Computed values

At the PBEsol level, BiInCs2Cl6 (space group P4/mmm) (strained +4.5% in shear between [110] and [001]) (remark: doubtful) shows a density of states within about 0.2 eV of the Fermi level of 0.163 states/eV per atom. At the PBE+D3(BJ) level, NbPI (space group P-6m2) (+1% (0001) biaxial strain) shows a density of states within about 0.2 eV of the Fermi level of 1.054 states/eV per atom, an energy relative to the unstrained cell of 1.291 meV/atom and a mean in-plane stress, positive in tension of 0.595 GPa. At the optB88-vdW level, CoTi (space group P4/nmm) shows a density of states within about 0.2 eV of the Fermi level of 1.147 states/eV per atom and a mean Fermi velocity of 2.698 10⁵ m/s. According to optB88-vdW, Nb3Ti2N5 (space group C2/m) (uniaxially strained by -1% along [100]) has a density of states within about 0.2 eV of the Fermi level of 0.441 states/eV per atom. At the BLYP level, Ni5PtFeMn (space group Pmm2) (constrained to the MnFeCoNi5 lattice) shows a density of states within about 0.2 eV of the Fermi level of 0.843 states/eV per atom, a spin polarisation near the Fermi level of -17.29 % and a largest spin moment on one atom of 3.141 μB. According to r2SCAN, LaAuSn (space group P63mc) (remark: doubtful) has a density of states within about 0.2 eV of the Fermi level of 0.128 states/eV per atom. At the PBE level, Sn2AuNi2Cu (space group P-3m1) shows a density of states within about 0.2 eV of the Fermi level of 0.332 states/eV per atom. At the PBE level, In4PO4Cl (space group C2/m) shows a density of states within about 0.2 eV of the Fermi level of 0.281 states/eV per atom. At the r2SCAN+SOC level, NbTa3 (space group Cmmm) shows a density of states within about 0.2 eV of the Fermi level of 1.397 states/eV per atom and a mean Fermi velocity of 4.493 10⁵ m/s. At the TPSS level, CoPd3Ni2 (space group Amm2) shows a density of states within about 0.2 eV of the Fermi level of 1.354 states/eV per atom, a spin polarisation near the Fermi level of -78.01 % and a largest spin moment on one atom of 2.021 μB. At the PBE level, Co8RhIr (space group P3m1) (+1.5% (0001) biaxial strain) shows a density of states within about 0.2 eV of the Fermi level of 1.105 states/eV per atom, a spin polarisation near the Fermi level of -36.01 %, a largest spin moment on one atom of 1.831 μB, an energy relative to the unstrained cell of 7.401 meV/atom and a mean in-plane stress, positive in tension of 6.596 GPa. At the SCAN level, Sb4P3Cl3 (space group Cm) shows a density of states within about 0.2 eV of the Fermi level of 0.406 states/eV per atom.